Simulation summary

1. fct FePt(101) slab, 4.4 Å film: DFT (PBEsol) surface energy σ 2.08 J/m^2